{"formula": "threefold-coordinated Ge atom bonded to two Ge and one O, close to the GeO₂/Ge(001) interface", "case": "0.9 Å into the Ge from interface 1, total charge 0, reaction: among the atoms of Ge-Cl + H2O, a step that breaks Ge-Cl and O-H and forms Ge-O, Ge-Cl, Ge-O and O-H", "xc": "HSE06", "remark": "one path at one site in one model; a more direct path may be much lower; may include a change elsewhere in the stack; not checked against measurements", "transition-state energy relative to the isolated neutral passivated site and gas-phase H₂O [eV]": 0.68}
{"formula": "a Si dangling bond (backed by two Si and one O) near the interface of HfO2/SiO2 on Si(001)", "case": "0.6 Å into the Si from interface 1, the upper (001) face of Si against SiO2, total charge 0, reaction: Si-H + H2O → Si-OH + H2", "xc": "r2SCAN", "remark": "one path at one site in one model; r2SCAN's zero-point terms may not suit the hybrids; not checked against measurements", "transition-state energy relative to the isolated neutral passivated site and gas-phase H₂O [eV]": 1.63}